Simulation summary

Li$_{2}$CaTiO$_{4}$ (space group I-42m) by HSE06 => computed band gap 6.25 eV